DFT results

crystal & symmetry & case & theory & result \\
\hline
Sn₂H₂Cl₄ & P2₁/c & +2% (001) biaxial strain & HSE06 & computed band gap 4.37 eV \\
Hf4WN4 & I4/m & +1.2% biaxial strain in the (100) plane & MACE-MPA-0 (machine-learned potential) & energy relative to the unstrained cell 4.445 meV/atom; mean in-plane stress, positive in tension 4.683 GPa \\